Computed values

With r2SCAN+rVV10, we obtain for wurtzite-type GaN with scandium on 50% of the cation sites, segregated to every second (0001) plane (single-domain configuration, supercell of Ga24Sc24N48, σij = 0 for all components) (remark: not checked against measurements) an e33 piezoelectric coefficient of 1.63 C/m², an e31 piezoelectric coefficient of -0.41 C/m², an e15 piezoelectric coefficient of -0.30 C/m² and an effective piezoelectric stress coefficient e31,f of a clamped film of -1.39 C/m². With ωB97M-V//ωB97X-D3(BJ), we obtain for the metathesis reaction MoO2I2 + BH3 → MoH(O)2I + BH2I in the gas phase (remark: not checked against measurements) a 298 K reaction enthalpy of 51.8 kJ mol⁻¹, a ΔrG(100 °C, 1 bar) of 41.8 kJ mol⁻¹, a ΔrG(200 °C, 1 bar) of 38.8 kJ mol⁻¹, a ΔrG(300 °C, 1 bar) of 35.8 kJ mol⁻¹ and a ΔrG(400 °C, 1 bar) of 32.7 kJ mol⁻¹. Calculations on a Ga atom (in C2H6Ga; bonded to 2 C, and to Ge of the surface) of reacted GaMe3 (split into C2H6Ga (on Ge) and CH3 (on Si)) on Si0.5Ge0.5(100)-(2×1), with one H on each dimer atom (coverage 0.82 per nm²) with r2SCAN+rVV10 (remark: one random arrangement of the alloy; other products may be lower) yield a Ga-C bond distance of 1.96 Å, a r(Ga_ads–Ge_surf) of 2.44 Å and a perpendicular height above the outermost heavy atom of the adsorbate-free substrate of 2.5 Å. With ωB97M-V/SMD//B3LYP-D4, we obtain for the cleavage of the Ge-N bond by aqueous F⁻ in the Ge(OH)3-NHGe(OH)3 cluster model of an oxidized Ge nitride surface (with 3 extra explicit water molecules and 1 M etchant, via an associative route) (remark: this method missed its lab check) a Gibbs free energy of association of the separated reactants into the reactant complex at 25 °C of 12.8 kJ mol⁻¹, a Gibbs free energy of the first transition state (Ge-F bond formation) relative to the separated reactants at 25 °C of 19.3 kJ mol⁻¹, a Gibbs free energy of the first intermediate (adduct) relative to the separated reactants at 25 °C of 2.9 kJ mol⁻¹, a Gibbs free energy change from the isolated reactants to the second transition state (hydrogen transfer) at 25 °C of 51.0 kJ mol⁻¹, a ΔG(separated reactants → adduct Int2) at 25 °C of 18.2 kJ mol⁻¹ and a G(INT3, adduct) − G(separated reactants) at 25 °C of 30.0 kJ mol⁻¹. With rev-vdW-DF2, we obtain for the elementary step acac* + H2O* -> Hacac* + OH* on the Ru(0001) surface (Hacac: acetylacetone (enol), acac: acetylacetonate) (remark: not checked against measurements) a reaction energy with each species adsorbed separately of 0.06 eV. Calculations on Fe single atom + V_S(top) + V_S(bottom), nearest pair, in free-standing 1T-HfS2 monolayer with RPBE on r2SCAN+rVV10 geometries (remark: the same calculation in r2SCAN+rVV10 missed its lab check) yield a binding energy at the most stable site, relative to the free atom (positive = bound) of 3.63 eV, an ETS (through-sheet penetration, free atom = 0) of -1.96 eV, a ΔE at the most stable site, relative to an adatom on the defect-free sheet of -0.42 eV and a relative energy of the pass-through transition state (zero: adatom on pristine sheet) of 1.25 eV. With LAK with a full core hole on r2SCAN geometries, we obtain for the O atom (of those within 4 Å) whose 1s level changes most at an O vacancy (charge 0) in amorphous InGaZnO4 (remark: such values missed their lab check; a learned potential made the glass; some sites may ionize in a larger cell; some sites include a lasting rearrangement of the glass) a shift of the intensity-weighted mean energy of the oxygen K-edge absorption from the same atom's defect-free value, averaged across 64 sites of -0.06 eV, an O K-edge XAS center-of-mass shift relative to the same atom with no defect (bottom of the range over 64 sites) of -0.56 eV, an O K-edge XAS center-of-mass shift relative to the same atom with no defect (top of the range over 64 sites) of 0.63 eV, an O K-edge XAS centroid shift std. dev. (1σ, 64 sites) of 0.22 eV, an average shift in the center of gravity of the O K-edge absorption relative to the same atom without the defect (3 sites with 2 Ga and 1 Zn nearest neighbors) of -0.19 eV and an average shift in the center of gravity of the O K-edge absorption relative to the same atom without the defect (6 sites with 1 Ga and 2 Zn nearest neighbors) of 0.11 eV. With r2SCAN on r2SCAN+rVV10 geometries, we obtain for rhenium-doped 2H-MoSe2 (P63/mmc) at a doping concentration of 2.0×10²¹ cm⁻³ (12.5% of Mo sites) (layered crystal in bulk form, neutral dopant superlattice, r2SCAN+rVV10 cell parameters of the undoped host, SOC excluded) (remark: not checked against measurements) a doped-to-undoped band velocity ratio at the Fermi surface, corrected for supercell band folding of 1.18, an unfolded spectral weight at the Fermi wave vector kF of 90 %, a Re contribution to the band at the Fermi level of 20 % and a projected weight of the undoped band on the atom to be replaced, at the Fermi surface of 10 %. Calculations on an O atom (bonded to 2 In and 2 Zn; 3.88 Å from the defect) at an O vacancy (charge +2; the missing O was bonded to 2 In and 2 Zn; nearest metals In at 2.2 Å, Zn at 2.5 Å, Zn at 2.5 Å, In at 2.7 Å and In at 3.2 Å) in amorphous InZnO_x (In/Zn = 1/3) with HSE06 on r2SCAN geometries (remark: such values missed their lab check; a learned potential made the glass) yield a ¹⁷O quadrupole coupling C_Q (eQV_zz/h) of -0.96 MHz. With a collision-limit estimate on CCSD(T)//PBE0-D3(BJ), we obtain for the gas-phase reaction GaH3(thf) → GaH3 + THF (thf: tetrahydrofuran) (remark: not checked against measurements) a log10 k∞ (s⁻¹), upper bound, 200 °C of 8.6, a log10 k∞ (s⁻¹), upper bound, 300 °C of 10.0 and a log10 k∞ (s⁻¹), upper bound, 400 °C of 11.0. With HSE06 on r2SCAN+rVV10 geometries, we obtain for perovskite SrHfO3 with 2 La substituting for Sr and 1 Sr vacancy per 8 formula units (lowest in energy of the configurations tested, no applied stress, space group Pm) (remark: not checked against measurements) a calculated band gap Eg of 5.89 eV. Calculations on the gas-phase reaction Si(CH3)3(NHSi(CH3)3) + cyclo[OSiH2OSiH2OSiH2] → Si(CH3)3(NHSiH2OSiH2OSiH2OSi(CH3)3) (second reactant: a molecular model of a siloxane ring of three Si; surface modeled: silica) with r2SCAN-D4//ωB97X-D3(BJ) (remark: not checked against measurements) yield a 298 K reaction enthalpy of -56.9 kJ mol⁻¹. Calculations on tetragonal (P42/nmc) ZrO2 with Ba on 3.12% of the cation sites and compensating vacancies on 1.56% of the O sites (clamped to the polar phase's (111) plane at +1% biaxial strain, in its own lowest orientation, one quasi-random Zr31BaO63 cell) with r2SCAN+rVV10 (remark: not checked against measurements; the tetragonal cell is distorted, and is tetragonal only on average) yield a tr(ε∞)/3 of 5.04. Calculations on an inhibitor layer of (dimethylamino)trimethylsilane (bound by SiMe3(NMe2) → SiC5H14N* + ½ H2) on bare Cu(111) surface (supercell area of 1.48 nm²) with RPBE//r2SCAN+rVV10 (remark: r2SCAN+rVV10 missed its lab check on layers' densities and losses; the full layer is unfavourable at 200 °C and 100 Pa; the full layer's count is a toss-up; this layer may not form) yield a reaction energy per newly adsorbed molecule as the surface density rises from 2 to 2.7 molecules/nm² of 2.04 eV and a reaction energy per newly adsorbed molecule as the surface density rises from 2.7 to 3.4 molecules/nm² of 3.91 eV. With LC-ωPBE, we obtain for Si DB with Si_2O backbonding near the SiO2/Si(001) interface (1.2 Å into the Si from interface 1, total charge 0, reaction: Si• + HF → Si-F + H) (remark: one path at one site in one model; the released atom ends up bonded, not free; not checked against measurements) an energy of the initial state with respect to the neutral dangling bond plus free HF of -0.19 eV, an energy of the transition state with respect to the neutral dangling bond plus free HF of 0.95 eV, an EFS relative to neutral DB + HF(g) of -1.19 eV and a reaction energy referenced to isolated reactants, with the products fully separated of -0.40 eV. With scalar-relativistic r2SCAN, we obtain for an isolated system of one neutral niobium atom and one neutral antimony atom (energies in the center-of-mass system, collision at zero impact parameter, lowest state found) (remark: not checked against measurements) a turning-point distance for a collision energy of 1 eV of 2.020 Å, a turning-point distance for a collision energy of 3 eV of 1.934 Å, a turning-point distance for a collision energy of 10 eV of 1.757 Å, a turning-point distance for a collision energy of 30 eV of 1.522 Å, a turning-point distance for a collision energy of 100 eV of 1.225 Å and a turning-point distance for a collision energy of 300 eV of 0.951 Å.